Simulation summary

Compound; System; Functional; Remark; Result
an O vacancy near the interface of amorphous La2O3 on amorphous SiO2; 3.1 Å into the amorphous La2O3 from interface 1; HSE06; "one site in one model; the glass itself may hold the carrier; this method missed its lab check"; "defect level (+1/0) above E_V of a-La2O3 4.14 eV; defect level (0/-1) above E_V of a-La2O3 4.39 eV"
oxygen vacancy near the a-La2O3/a-HfO2 interface; at a depth of 2.2 Å in amorphous HfO2 from interface 2, 4-fold coordinated by Hf; HISS; "one site in one model; a metastable level in HSE06; the glass itself may hold the carrier; the defect moves or rebonds away from this site; not converged with the cell's size; a lower structure may be missing; the same calculation in HSE06 missed its lab check"; defect level (+2/+1) above E_V of a-La2O3 4.49 eV